Simulation summary

When an In atom (bonded to 6 O at 2.13 to 2.29 Å) in amorphous indium gallium zinc oxide with an atomic ratio of In:Ga:Zn = 10:1:1 (defect-free, quenched sample 2) is calculated with DFT-r2SCAN (remark: such values missed their lab check, which had only other elements; a learned potential made the glass), the ¹¹⁵In NQCC (C_Q) is 151 MHz and the electric field gradient asymmetry parameter is 0.31. We ran DFT-HSE06 on a magnesium interstitial defect (Mg(i)) in monoclinic Al7BN8 (Cm, No. 8) (an ordered alloy) (remark: the guest may have taken a host atom's site; this charge state isn't settled) and found that its minimum Mg–N interatomic distance in charge state -1 is 2.06 Å and its minimum Mg–N interatomic distance in charge state -2 is 2.06 Å.